DFT results

According to PBE0-D3(BJ)//ωB97X-D3(BJ), the bimolecular gas-phase abstraction step H + In(CH3)3 → In(CH2)(CH3)2 + H2 (remark: the same calculation in ωB97M-V missed its lab check on activation energies) has a ΔH‡ (298 K, doublet path, vs. separated reactants) of 20.1 kJ/mol.
According to ωB97M(2)//PBE0-D3(BJ), the gas-phase reaction WF6 + NH3 → WF5(NH2) + HF (remark: not checked against measurements; the barrier from the reactants' complex may be much higher) has a single-step enthalpy barrier at 298 K from separated reactants of 90.9 kJ/mol.
According to ωB97M-V//ωB97X-D3(BJ), the gas-phase reaction MoO2Br2 + Si(NH2)(OSiH3)3 → MoO(NHSi(OSiH3)3)(OH)Br2 (second reactant: a molecular model of an amino group on oxide; surface modeled: silicon oxynitride) (remark: not checked against measurements; another of the model's groups binds in the highest saddle, which may lie too low) has a ΔH‡(298 K) relative to separated reactants on the singlet surface of 81.7 kJ/mol.
At the ωB97M(2)//PBE0-D3(BJ) level, the gas-phase reaction SiMe3(iBu) → SiHMe3 + Me2C=CH2 (remark: not checked against measurements) shows an enthalpy of activation at 298 K (one step) of 341.5 kJ/mol.
According to PBE0-D3(BJ), the gas-phase reaction SeH(NHMe) → Se + MeNH2 (remark: not checked against measurements; the products need a change of spin) has an enthalpy of activation at 298 K (one step) of 141.6 kJ/mol and a one-step entropy change on activation at 298 K and 1 bar of -2 J/(mol K).
According to ωB97M(2)//PBE0-D3(BJ), the gas-phase reaction Zn(NEt2)2 + NH3 → Zn(NH2)(NEt2) + HNEt2 (remark: not checked against measurements; the barrier from the reactants' complex may be much higher) has a single-step enthalpy barrier at 298 K from separated reactants of 10.2 kJ/mol.
At the r2SCAN-D4//ωB97X-D3(BJ) level, the bimolecular gas-phase abstraction step H + TiBr4 → TiBr3 + HBr (remark: the same calculation in ωB97M-V missed its lab check on activation energies) shows a ΔH‡ (298 K, doublet path, vs. separated reactants) of -3.4 kJ/mol.
At the r2SCAN-D4//ωB97X-D3(BJ) level, the gas-phase reaction CH3CH2SH + cyclo[NHSiH2NHSiH2] → CH3CH2SSiH2NHSiH2NH2 (second reactant: a molecular model of a silazane ring of two Si; surface modeled: silicon nitride) (remark: not checked against measurements; a structure keeps a stray imaginary mode) shows a ΔH‡(298 K) relative to separated reactants on the singlet surface of 67.0 kJ/mol.